Simulation summary

compound & symmetry & case & theory & remark & result \\
\hline
IrNaO$_{6}$Pr$_{2}$ & P2$_{1}$/c & (001) face, terminated by 0.5 O (out of 2 O) over PrO, PrO, 2 O, NaIr, 2 O, PrO, PrO, 2 O and NaIr, from the bulk band edges & r2SCAN meta-GGA & 4f levels left out & electron affinity χ 4.33 eV \\
BiCuO$_{2}$ & P2$_{1}$/m & point defect Bi$_\text{i}$, at the chemical potential limit most favorable to the defect & r2SCAN+rVV10 with HSE06 band edges & further charges may be stable & formation energy (charge +3, Fermi level at VBM) 0.13 eV; formation energy (charge +1, Fermi level at VBM) 1.69 eV; formation energy (charge 0, Fermi level at VBM) 3.19 eV; formation energy (charge -1, Fermi level at VBM) 4.65 eV \\
Bi$_{4}$In$_{2}$S$_{9}$ & P$\bar{3}$c1 & point defect S$_\text{In}$, at the chemical potential limit most favorable to the defect & r2SCAN+rVV10 with HSE06 band edges & - & E$_{form}$ (E$_{F}$ at midgap) 1.24 eV \\
Be2GeSiAs4 & I-4 & As vacancy & r2SCAN with HSE06 band edges & - & (+/0) CTL above the VBM 0.30 eV; (+/0) CTL below the CBM 0.95 eV; (0/−) CTL above the VBM 0.89 eV; (0/−) CTL below the CBM 0.37 eV \\
As$_{4}$CdGa$_{2}$Sn & I$\bar{4}$2m & As interstitial migration, path: the easiest & r2SCAN+rVV10 on a learned potential's paths & - & migration barrier 0.50 eV \\
Co$_{2}$Ni & Cmcm & (001) face, terminated by Co$_{2}$Ni over Co$_{2}$Ni & r2SCAN meta-GGA & - & direction-averaged surface stress (tensile positive) 2.2 N/m \\
W (wolfram) & - & Ag in dilute solid solution & r2SCAN meta-GGA & it replaces W & enthalpy of dissolution of the solute from its elemental form 2.67 eV; ΔH$_{sol}$ at saturation 2.67 eV; change in volume on solute incorporation 1.0 Å³ per solute atom; E$_{bind}$ of the solute with its most strongly bound neighboring vacancy 0.63 eV \\
Al$_{2}$CaO$_{6}$Si & Cc & point defect H$_\text{i}$ & r2SCAN with HSE06 band edges & - & (+/−) CTL above the VBM 4.39 eV; (+/−) CTL below the CBM 2.25 eV \\
C$_{3}$Ti$_{3}$V & Cmcm & (010) face, terminated by V over Ti$_{2}$C$_{3}$ & r2SCAN meta-GGA & - & WF 4.16 eV \\
smithsonite (zinc(II) carbonate) & R$\bar{3}$c & (10$\bar{1}$4) face, terminated by O over ZnCO, from the bulk band edges & HSE06 hybrid DFT & - & ionization potential (IP) 8.30 eV \\
AuCuF$_{5}$ & P$\bar{1}$ & (01$\bar{1}$) face, terminated by F over F and CuAuF & r2SCAN meta-GGA & - & energy of the lowest unoccupied surface state below the CBM 0.29 eV; direction-averaged surface stress (tensile positive) 1.2 N/m \\
BCuS$_{2}$ & P2$_{1}$ & (10$\bar{1}$) face, terminated by Cu over S, from the bulk band edges & r2SCAN meta-GGA & - & ionization potential (IP) 5.46 eV \\
SmCu2Sn2 & P4/nmm & (102) facet, Cu-terminated, with Sm beneath & r2SCAN meta-GGA & - & direction-averaged surface stress (tensile positive) 0.6 N/m \\
YFe2Si2 & I4/mmm & (001) surface, ending in Y over Si and, on the other side, ending in Si over 2 Fe & r2SCAN meta-GGA & - & surface energy averaged over both terminations 1.99 J/m²; mean tensile surface stress averaged over in-plane directions 0.6 N/m \\
guanajuatite (dibismuth triselenide) & - & point defect Se$_\text{Bi}$, 4c (0.01, 0.25, 0.17) & r2SCAN+rVV10 with HSE06 band edges & - & (+/−) CTL above the VBM 0.65 eV; (+/−) CTL below the CBM 0.88 eV \\
hexagonal Ga2S3 & P61 & Sn on Ga's site, site 6a at 0.01 0.33 0, in the growth that favours it most & r2SCAN with HSE06 band edges & further charges may be stable & E$_{form}$ (E$_{F}$ at midgap) 1.08 eV \\